LAK on r2SCAN geometries predicts that an O atom (bonded to 3 Ga; 3.24 Å from the defect) at an O vacancy (charge 0; the missing O was bonded to 1 In, 1 Ga and 1 Zn; nearest metals Ga at 1.5 Å, In at 1.6 Å, Zn at 2.2 Å, Ga at 3.3 Å and Ga at 3.6 Å) in amorphous 1:4:1 indium-gallium-zinc oxide (remark: such values missed their lab check; a learned potential made the glass) has a quadrupole coupling C_Q of ¹⁷O of 5.30 MHz.
HSE06 on r2SCAN geometries predicts that an O atom (bonded to 1 In and 2 Ga; 2.45 Å from the defect) at an O vacancy (charge 0; the missing O was bonded to 1 In and 2 Ga; nearest metals Ga at 1.6 Å, In at 1.9 Å, Ga at 2.4 Å, Zn at 2.8 Å and In at 3.6 Å) in amorphous 1:2:1 indium-gallium-zinc oxide (remark: such values missed their lab check; a learned potential made the glass) has a quadrupole coupling C_Q of ¹⁷O of 6.66 MHz.
LAK on r2SCAN geometries gives an O atom (bonded to 1 Ga and 3 Zn; 3.36 Å from the defect) at an O vacancy holding one H (charge -1; as H on metal; the missing O was bonded to 1 Ga and 3 Zn; nearest metals Zn at 1.7 Å, Ga at 1.9 Å, Zn at 1.9 Å, Zn at 2.0 Å and Zn at 3.5 Å) in amorphous Ga-Zn-O with Ga:Zn = 1:2 (remark: such values missed their lab check; a learned potential made the glass; it may ionize in a larger cell; metals trap two of the electrons, and in HSE06 such forms are almost never as stable as charge +1) a quadrupole coupling C_Q of ¹⁷O of -2.16 MHz.
HSE06 on r2SCAN geometries gives an O atom (bonded to 2 In and 1 Ga; 3.26 Å from the defect) at an O vacancy holding one H (charge +1; as H on metal; the missing O was bonded to 2 In and 2 Ga; nearest metals Ga at 1.9 Å, In at 2.3 Å, Ga at 2.4 Å, In at 2.5 Å and Ga at 3.4 Å) in amorphous In-Ga-O with In:Ga = 3:1 (remark: such values missed their lab check; a learned potential made the glass; the structure isn't a minimum in HSE06; includes a lasting rearrangement of the glass) a quadrupole coupling C_Q of ¹⁷O of 6.67 MHz.
r²SCAN gives an O atom (bonded to 2 Ga and 1 Zn; 2.78 Å from the defect) at an O vacancy holding one H (charge -1; as H on metal; the missing O was bonded to 2 Ga and 1 Zn; nearest metals Ga at 1.4 Å, Ga at 2.0 Å, Zn at 2.0 Å, Ga at 3.3 Å and Ga at 3.5 Å) in amorphous Ga-Zn-O with Ga:Zn = 1:1 (remark: such values missed their lab check; a learned potential made the glass; metals trap two of the electrons; includes a lasting rearrangement of the glass) a quadrupole coupling C_Q of ¹⁷O of 5.57 MHz and a field-gradient asymmetry η of 0.44.
HSE06 on r2SCAN geometries gives an O atom (bonded to 2 In, 1 Ga and 1 Zn; 3.90 Å from the defect) at an O vacancy with one H 2.1 Å away (charge -1; as H on metal; the missing O was bonded to 2 In, 1 Ga and 1 Zn; the metals nearest to the vacant site are In at 1.3 Å, In at 2.1 Å, Ga at 2.3 Å, Zn at 2.7 Å and Ga at 3.4 Å) in a-InGaZnO4 model prepared by cooling at 3 K/ps (remark: such values missed their lab check; a learned potential made the glass; metals trap two of the electrons, and in HSE06 such forms are almost never as stable as charge +1) a quadrupole coupling C_Q of ¹⁷O of -3.49 MHz.
HSE06 on r2SCAN geometries predicts that an O atom (bonded to 2 In and 2 Zn; 3.27 Å from the defect) at interstitial H (charge -1; as a hydroxyl; nearest metals Zn at 2.3 Å, Zn at 2.4 Å, Zn at 2.5 Å, Zn at 2.5 Å and Zn at 2.5 Å) in amorphous In-Zn-O with In:Zn = 1:3 (remark: such values missed their lab check; a learned potential made the glass; it may ionize in a larger cell; metals trap two of the electrons, and in HSE06 such forms are almost never as stable as charge +1) has a quadrupole coupling C_Q of ¹⁷O of 2.38 MHz.
HSE06 on r2SCAN geometries predicts that an O atom (bonded to 3 In and 1 Zn; 3.81 Å from the defect) at an O vacancy holding one H (charge +1; as H on metal; the missing O was bonded to 3 In and 1 Ga; nearest metals In at 2.3 Å, In at 2.4 Å, Ga at 2.4 Å, In at 2.5 Å and Ga at 2.8 Å) in amorphous 2:3:1 indium-gallium-zinc oxide (remark: such values missed their lab check; a learned potential made the glass) has a quadrupole coupling C_Q of ¹⁷O of 2.69 MHz.
r²SCAN predicts that an O atom (bonded to 2 In and 1 Ga; 3.05 Å from the defect) at an O vacancy (charge 0; the missing O was bonded to 2 In and 1 Ga; nearest metals In at 1.7 Å, Ga at 1.9 Å, In at 2.4 Å, In at 3.4 Å and In at 3.4 Å) in amorphous In-Ga oxide (In:Ga = 2:1) (remark: such values missed their lab check; a learned potential made the glass; it may ionize in a larger cell) has a quadrupole coupling C_Q of ¹⁷O of 3.83 MHz and a field-gradient asymmetry η of 0.71.
LAK on r2SCAN geometries gives an O atom (bonded to 3 Ga; 2.98 Å from the defect) at interstitial H (charge -1; as a hydroxyl; nearest metals Ga at 2.2 Å, Ga at 2.4 Å, In at 2.7 Å, In at 3.0 Å and Ga at 3.2 Å) in amorphous In-Ga oxide (In:Ga = 1:5) (remark: such values missed their lab check; a learned potential made the glass; metals trap two of the electrons, and in HSE06 such forms are almost never as stable as charge +1; includes a lasting rearrangement of the glass; the sign means little, as η is near 1) a quadrupole coupling C_Q of ¹⁷O of -4.75 MHz.
r2SCAN with semicore states gives an O atom (bonded to 2 In and 2 Zn at 1.90 to 2.42 Å) in amorphous 3:2:1 indium-gallium-zinc oxide (undefected host, quenched structure no. 7) (remark: such values missed their lab check; a learned potential made the glass; the sign means little, as η is near 1) a quadrupole coupling C_Q of ¹⁷O of -2.41 MHz.
HSE06 on r2SCAN geometries predicts that an O atom (bonded to 2 Ga; to 3 Ga without the defect; 1.61 Å from the defect) at interstitial H (charge -1; as a hydroxyl; nearest metals Ga at 2.4 Å, Ga at 2.5 Å, Ga at 2.7 Å, Ga at 3.3 Å and Ga at 3.3 Å) in glassy Ga2O3 (remark: such values missed their lab check; a learned potential made the glass; metals trap two of the electrons; includes a lasting rearrangement of the glass) has a quadrupole coupling C_Q of ¹⁷O of 4.95 MHz.
HSE06 on r2SCAN geometries gives an O atom (bonded to 2 In and 1 Ga; to 3 In and 1 Ga without the defect; 3.18 Å from the defect) at interstitial H (charge -1; as a hydroxyl; nearest metals Ga at 2.3 Å, Ga at 2.5 Å, Ga at 2.5 Å, Ga at 2.6 Å and In at 3.0 Å) in amorphous In-Ga-O with In:Ga = 1:2 (remark: such values missed their lab check; a learned potential made the glass; metals trap two of the electrons, and in HSE06 such forms are almost never as stable as charge +1; includes a lasting rearrangement of the glass) a quadrupole coupling C_Q of ¹⁷O of 3.82 MHz.
LAK on r2SCAN geometries predicts that an O atom (bonded to 1 Ga and 3 Zn; 3.85 Å from the defect) at an O vacancy (charge +2; the missing O was bonded to 1 Ga and 2 Zn; nearest metals Zn at 2.3 Å, Zn at 2.4 Å, Zn at 2.9 Å, Ga at 3.0 Å and Ga at 3.1 Å) in amorphous In-Ga-Zn oxide (In:Ga:Zn = 1:3:6) (remark: such values missed their lab check; a learned potential made the glass; includes a lasting rearrangement of the glass) has a quadrupole coupling C_Q of ¹⁷O of -2.66 MHz.
HSE06 on r2SCAN geometries predicts that an O atom (neighbours Ga at 1.89 Å (which has 4 O), Zn at 2.01 Å (4 O), Zn at 2.15 Å (3 O), In at 2.21 Å (6 O); 2.66 Å from the defect) at interstitial H (charge -1; as H on metal; nearest metals Zn at 1.6 Å, Zn at 1.7 Å, In at 3.1 Å, In at 3.4 Å and Zn at 3.4 Å) in amorphous 5:1:6 indium-gallium-zinc oxide (remark: such values missed their lab check; a learned potential made the glass; usually not the lowest form at this charge; includes a lasting rearrangement of the glass; the sign means little, as η is near 1) has a quadrupole coupling C_Q of ¹⁷O of 3.03 MHz and a field-gradient asymmetry η of 0.91.
HSE06 on r2SCAN geometries predicts that an O atom (bonded to 3 In and 1 Zn; 3.71 Å from the defect) at an O vacancy (charge +2; the missing O was bonded to 4 In; nearest metals In at 2.2 Å, In at 2.5 Å, In at 2.6 Å, In at 2.7 Å and In at 3.1 Å) in amorphous In-Ga-Zn oxide (In:Ga:Zn = 3:1:1) (remark: such values missed their lab check; a learned potential made the glass) has a quadrupole coupling C_Q of ¹⁷O of -2.32 MHz.